Computed values

* diamond cubic Si in Fd-3m, S on Si's site next to interstitial N, charge +1, Cs symmetry: RPBE at r2SCAN's lattice mean bond length d_N–Si from the defect N to its 3 nearest Si atoms (64-atom host supercell, 1×1×1 k-mesh) 1.745 Å, mean bond length d_S–Si from the defect S to its 3 nearest Si atoms (64-atom host supercell, 1×1×1 k-mesh) 2.333 Å
* 4H-SiC, nearest-neighbor As_Si–N_C pair, 4H polytype, charge state 0, point group Cs: PBEsol at r2SCAN's lattice average distance between the defect N atom and 3 neighboring Si atoms 1.763 Å